Computed values

With transition-state theory on rev-vdW-DF2//r2SCAN+rVV10, we obtain for the reaction C3H9Si* + H2O → C3H10OSi + H* at a full inhibitor layer of (dimethylamino)trimethylsilane (bound by SiMe3(NMe2) + H* → SiC3H9* + C2H7N; 2.8 per nm²) on OH-terminated amorphous SiO2 (4.1 OH nm⁻²) (at a gas pressure of 10 Pa, in a 1.45 nm² simulation cell) (remark: r2SCAN+rVV10 missed its lab check on layers' densities and losses; one patch of a glass that a learned potential made; the loss may only thin the layer; the slab has a lower form) a log10 of the net rate per site in s⁻¹, ignoring competing reactions (150 °C) of -13.5, a log10 of the net rate per site in s⁻¹, ignoring competing reactions (250 °C) of -10.8, a log10 of the net rate per site in s⁻¹, ignoring competing reactions (350 °C) of -8.9 and a log10 of the net rate per site in s⁻¹, ignoring competing reactions (450 °C) of -7.6.
With transition-state theory on r2SCAN+rVV10, we obtain for the reaction Ru(dmbd)(CO)3 → Ru(dmbd)(CO)2* + CO* (Ru(dmbd)(CO)3 = tricarbonyl(2,3-dimethylbutadiene)ruthenium) on bare C54-phase TiSi2(001) (at a gas pressure of 10 Pa, in a 1.57 nm² simulation cell) (remark: this method missed its lab check on sticking probabilities; other bonds change too; the product can fall back, so it assumes a further step that takes 1 s; the slab has a lower form) a log10 of the net rate per site in s⁻¹, ignoring competing reactions (150 °C) of 0.0, a log10 of the net rate per site in s⁻¹, ignoring competing reactions (250 °C) of -0.2, a log10 of the net rate per site in s⁻¹, ignoring competing reactions (350 °C) of -0.3 and a log10 of the net rate per site in s⁻¹, ignoring competing reactions (450 °C) of -0.4.